When the (110) surface of AlCu (P4/mmm) (11.8 Å film) is calculated with PBE (remark: doubtful: it includes the strain energy of another functional's geometry), the γ_surf is 1.04 J m⁻². We ran LDA on a sheet of CrPS₄ (C2/m) (number of layers: 2) and found that its maximum site-projected spin moment is 2.894 μB.